BLYP gives LiCuZnHfS4 (P222) an energy of mixing from Cu2ZnHfS4 and Li2ZnHfS4 in the P-42m structure of 1.730 meV/atom.